{"formula": "Cu3BiSe4 (copper bismuth selenide)", "sg": "Pmn21", "case": "(110)-oriented surface, slab thickness = 10.4 Å", "xc": "r2SCAN", "density of states within about 0.2 eV of the Fermi level [states/eV per atom]": 0.687}
{"formula": "Ba4In2O (barium indium oxide)", "sg": "I41/amd", "case": "(001)-oriented surface, slab thickness = 22.8 Å", "xc": "PBEsol", "density of states within about 0.2 eV of the Fermi level [states/eV per atom]": 0.855}
{"formula": "LaRhNiP2 (lanthanum rhodium nickel phosphide)", "sg": "P4/nmm", "case": "(100)-oriented surface, slab thickness = 8.1 Å", "xc": "HISS", "density of states within about 0.2 eV of the Fermi level [states/eV per atom]": 0.246}
{"formula": "Sc2HfIn3", "sg": "P4/mmm", "case": "(110) surface, 6.7 Å film", "xc": "PBEsol", "density of states within about 0.2 eV of the Fermi level [states/eV per atom]": 1.176}